Crystal & Case & Functional & Remark & Result \\
\hline
CoSi(100) slab with Co/Si termination and a NO adsorbate layer & in-plane cell area 1.17 nm² & optB88-vdW//rev-vdW-DF2 & not checked against measurements & E$_{ads}$ per adsorbate at 0.9 nm⁻² (average, negative = bound) -2.47 eV; E$_{ads}$ per adsorbate at 3.4 nm⁻² (average, negative = bound) -2.45 eV; E$_{ads}$ per adsorbate at 5.1 nm⁻² (average, negative = bound) -2.38 eV; E$_{ads}$ per adsorbate at 6.8 nm⁻² (average, negative = bound) -2.14 eV; E$_{ads}$ per adsorbate at 8.5 nm⁻² (average, negative = bound) -1.92 eV; E$_{ads}$ per adsorbate at 13.7 nm⁻² (average, negative = bound) -1.41 eV \\
an adlayer of chd on Ir(111) & 1.61 nm² cell, chd: 1,3-cyclohexadiene & r²SCAN+rVV10//rev-vdW-DF2 & not checked against measurements; at best metastable in rev-vdW-DF2; a forced packing, past saturation & E$_{ads}$ per adsorbate at 4.3 nm⁻² (average, negative = bound) -1.20 eV; E$_{ads}$ per adsorbate at 5.6 nm⁻² (average, negative = bound) 0.03 eV \\
adlayer of cod on Al/Ir-terminated IrAl(110) & 1.02 nm² cell, cod: 1,5-cyclooctadiene & optB88-vdW//rev-vdW-DF2 & not checked against measurements; a forced packing, past saturation & E$_{ads}$ per adsorbate at 3.9 nm⁻² (average, negative = bound) -0.77 eV \\
overlayer of NH$_{3}$ on the N-terminated (10$\bar{1}$1) surface of ε-TaN & in-plane cell area 1.12 nm² & rev-vdW-DF2 & not checked against measurements & E$_{ads}$ per adsorbate at 0.9 nm⁻² (average, negative = bound) -1.69 eV; E$_{ads}$ per adsorbate at 3.6 nm⁻² (average, negative = bound) -1.52 eV; E$_{ads}$ per adsorbate at 4.5 nm⁻² (average, negative = bound) -1.27 eV; E$_{ads}$ per adsorbate at 5.4 nm⁻² (average, negative = bound) -1.09 eV \\
CO adsorbate layer on the Al-terminated (110) surface of γ-TiAl & in-plane cell area 1.37 nm² & RPBE//rev-vdW-DF2 & not checked against measurements & E$_{ads}$ per adsorbate at 0.7 nm⁻² (average, negative = bound) -0.89 eV; E$_{ads}$ per adsorbate at 2.9 nm⁻² (average, negative = bound) -0.85 eV; E$_{ads}$ per adsorbate at 4.4 nm⁻² (average, negative = bound) -0.83 eV; E$_{ads}$ per adsorbate at 5.8 nm⁻² (average, negative = bound) -0.78 eV; E$_{ads}$ per adsorbate at 7.3 nm⁻² (average, negative = bound) -0.73 eV; E$_{ads}$ per adsorbate at 8.8 nm⁻² (average, negative = bound) -0.66 eV \\
an adlayer of CH3 on Si-terminated TiSi(210) (axes b < c < a) & 0.97 nm² cell & rev-vdW-DF2 & not checked against measurements & E$_{ads}$ per adsorbate at 1.0 nm⁻² (average, negative = bound) -2.07 eV \\
NiAl(110) slab with Al/Ni termination and an AlCl adsorbate layer & in-plane cell area 0.94 nm² & RPBE//rev-vdW-DF2 & not checked against measurements; lies above a mixture of thinner and denser layers in rev-vdW-DF2 & E$_{ads}$ per adsorbate at 3.2 nm⁻² (average, negative = bound) -2.01 eV; E$_{ads}$ per adsorbate at 4.3 nm⁻² (average, negative = bound) -2.01 eV; E$_{ads}$ per adsorbate at 5.3 nm⁻² (average, negative = bound) -1.94 eV \\
NH$_{3}$* on Pt(111) & in-plane cell area 1.29 nm² & optB88-vdW//rev-vdW-DF2 & at best metastable in rev-vdW-DF2 & E$_{ads}$ per adsorbate at 6.2 nm⁻² (average, negative = bound) -0.54 eV \\